{"compound": "Sn2Pd2Cu3Ag", "space_group": "R3m", "system": "lattice parameters set to AgCu3Ni2Sn2 values", "method": "DFT (PBEsol)", "mean NN distance [angstrom]": 2.551, "average distance from the Pd site to its 14 nearest neighbors [angstrom]": 2.826}
{"compound": "SnInAg6", "space_group": "P4/mmm", "method": "PET-OMat-S (machine-learned potential)", "frequency of the lowest Γ-point optical mode (negative values denote imaginary frequencies) [cm⁻¹]": 43.45}
{"compound": "Sc2Ti2Se7", "space_group": "C2/m", "method": "LDA+U", "electron band mass [m_e]": 0.70}
{"compound": "ZrHfGeSiO8", "space_group": "I-4", "system": "-0.8% [001] uniaxial strain", "method": "DFT (PBEsol)", "mean atomic volume [Å³ per atom]": 10}